Q: What does r2SCAN+rVV10 with HSE06 band edges give for Br at the S position in zirconium trisulphide (space group No. 63) (site 4c at 0 0.72 0.25, in the growth that favours it most)?
A: The formation energy at the VBM for charge state +1 is 0.07 eV and the formation energy at the VBM for charge state -1 is 2.98 eV.

Q: What does PBE0 give for a defect pair of Na at the Mg position and Na at the Mg position in rock-salt magnesia?
A: The (-1/0) acceptor level above the valence band is 0.92 eV and the (-2/-1) double acceptor level above the valence band is 1.37 eV.

Q: What does r2SCAN+U give for a random alloy of CaV1.5Rh0.5O4 (space group P21/c)?
A: The average volume per atom is 10.7 Å³ per atom.

Q: What does r²SCAN give for a (111)-oriented surface of Cr3Al (space group No. 223) (top layer half a plane of Cr, then Al)?
A: The WF is 4.08 eV.